Crystal  Space group  System  Method  Remark  Result
BaIrGeO6(11-20)  P312, trigonal  slab thickness = 7.7 Å  GGA-PBEsol  not the ground state  density of states within about 0.2 eV of the Fermi level 0.286 states/eV per atom; spin polarisation near the Fermi level 26.44 %; largest spin moment on one atom 1.038 μB
SrTcO3  -  (110) film, about 10 Å thick (on the ordered crystal's own axes), with Se for the outermost O  GGA-PBEsol  -  mean distance to the nearest neighbour 2.028 Å; height between the outermost atoms 10.32 Å; distance from a replaced site to the nearest atom of the rest of the film 2.340 Å
Fe8Ga(110)  I4/mmm, tetragonal  slab thickness = 11.9 Å  r²SCAN  -  magnetic moment 2.38 μB per atom
NaLiH2S2  C2, monoclinic  arsenic atom occupying a sulfur lattice site, substituted fraction x = 1/8  r2SCAN+rVV10  doubtful: the result may have an error that comes from the set-up or the analysis  largest spin moment on one atom 0.100 μB
ZrTaC2  P3m1, trigonal  neutral zirconium vacancy (site 3 of 3), periodic cell with 36 atoms  HSE  -  density of states within about 0.4 eV of the Fermi level 0.196 states/eV per atom
Ta3NbC5  Cm, monoclinic  -  PET-OMat-S (machine-learned potential)  -  bulk modulus 249 GPa
beta-NaN3(10-10)  -  slab thickness = 7.4 Å  r²SCAN  -  electron affinity 2.19 eV
BaCu2Sb2Se6  P-1  -  GGA-PBEsol  -  volume 30.4 Å³ per atom
AgAl(100)  P4/mmm, tetragonal  slab thickness = 10.0 Å  r²SCAN  -  work function 4.23 eV
Hf6Zr2N  Fm-3m  (111) surface, 10.3 Å film  optB88-vdW  doubtful: it includes the strain energy of another functional's geometry  surface energy 1.94 J/m²
Y2AgSe(110)  Cmcm, orthorhombic  slab thickness = 3.9 Å  optPBE-vdW  -  work function 3.22 eV
NbNiSi(100)  P4/nmm, tetragonal  slab thickness = 3.5 Å  PBEsol+DMFT  -  largest lasting moment of a d shell in the paramagnet 0.127 μB; largest instantaneous moment of a d shell 1.740 μB; mass enhancement of the quasiparticles 1.172
Sc3GaAl2N6  Pm, monoclinic  neutral scandium vacancy (site 1 of 3), periodic cell with 24 atoms  GGA-PBEsol  doubtful  net spin moment of the cell 0.192 μB; largest spin moment on one atom 0.124 μB
Al2SiSe(110)  I-42d, tetragonal  slab thickness = 10.1 Å  HSE03  -  computed smallest direct gap 1.032 eV
La2AuP2O(110)  C2/m, monoclinic  slab thickness = 4.0 Å  r²SCAN  -  electron affinity 2.59 eV
rhombohedral NdOF  R-3m  (0001) surface, 19.5 Å film  r²SCAN  doubtful: the run may have ended in a false, metastable or unconverged electronic or spin state  largest spin moment on one atom 2.944 μB
ScInN2  Pm, monoclinic  gallium atom occupying an indium lattice site (site 1 of 3), substituted fraction x = 1/6  DD-r2SCANH  -  computed widest gap near the Fermi level 2.514 eV; computed gap between filled and empty levels 2.514 eV
HfZr2C3(001)  I4/mmm, tetragonal  slab thickness = 13.9 Å  DFT-LDA  -  density of states within about 0.2 eV of the Fermi level 0.130 states/eV per atom
Y2CuAl3  P3m1, trigonal  -  GGA-PBEsol  -  formation energy -0.45 eV per atom
Zr5TiN6  P-3m1  neutral Ti-on-Zr antisite (site 1 of 3), 36-atom cell  r²SCAN  -  mean outward shift of the defect site's first shell of neighbours -0.054 Å; largest shift of a host atom 0.093 Å
TaNb3Mo4  P2/m, monoclinic  -  GGA-PBEsol  -  elastic Debye temperature 367.9 K
AlBiTaNbO8  P2, monoclinic  -  HSE  -  onset of strong absorption (10 per μm) 4.095 eV; reflectance at 589 nm 15.78 %; refractive index at 589 nm 2.318; extinction coefficient at 589 nm 0.000; refractive index at 193 nm 2.492; extinction coefficient at 193 nm 1.118
Zr3IrGa5  P31m  neutral Zr vacancy, 27-atom cell, from the pure elements  r²SCAN  -  formation energy 2.50 eV
CsAuZnSe2  Cmme, orthorhombic  -  rev-vdW-DF2  -  bulk modulus 24 GPa